First-principles data

At the HSE06 level, ZnCuCsS$_2$ (#67) shows a computed least direct gap of 3.26 eV and a computed band gap with spin-orbit coupling of 3.18 eV.